First-principles data

[r2SCAN] orthorhombic Mg₂SnGeN₄ (Pmn2₁): crystal density = 4.82 g/cc, energy above the lowest-energy combination of other phases = 19 meV atom⁻¹, crystal binding energy relative to isolated atoms = 4.31 eV atom⁻¹
[r²SCAN+rVV10] monoclinic RhSbAs (P2₁/c): crystal density = 8.50 g/cc, energy above the lowest-energy combination of other phases = -25 meV atom⁻¹, crystal binding energy relative to isolated atoms = 4.46 eV atom⁻¹; vs experimental value: density 8.55 g/cm³ (arsenopyrite, 298 K)
[r2SCAN] tetragonal Zr₃Ru (I4̄2m): crystal density = 7.57 g/cc, energy above the lowest-energy combination of other phases = 57 meV atom⁻¹, crystal binding energy relative to isolated atoms = 6.14 eV atom⁻¹, total DOS at the Fermi energy = 1.17 per eV per atom
[r2SCAN] cubic AgCo₄GaSe₈ (F4̄3m): crystal density = 6.52 g/cc, energy above the lowest-energy combination of other phases = 12 meV atom⁻¹, crystal binding energy relative to isolated atoms = 3.59 eV atom⁻¹
[r²SCAN+rVV10] tetragonal Ga₄SbSe₃ (I4/mmm): crystal density = 6.30 g/cc, energy above the lowest-energy combination of other phases = 234 meV atom⁻¹, crystal binding energy relative to isolated atoms = 3.20 eV atom⁻¹, total DOS at the Fermi energy = 0.30 per eV per atom
[r²SCAN+U] rhombohedral CaCoZr(PO₄)₃ (R3c): crystal density = 3.26 g/cc, energy above the lowest-energy combination of other phases = 38 meV atom⁻¹
[r2SCAN] low-barium disilicate: crystal density = 3.76 g/cc, energy above the lowest-energy combination of other phases = -8 meV atom⁻¹, crystal binding energy relative to isolated atoms = 6.37 eV atom⁻¹; vs experimental value: density 3.7 g/cm³ (orthorhombic, 298 K)
[r2SCAN] monoclinic Cu₂Al₂TeS₃ (C2): crystal density = 4.13 g/cc, energy above the lowest-energy combination of other phases = 46 meV atom⁻¹, crystal binding energy relative to isolated atoms = 4.05 eV atom⁻¹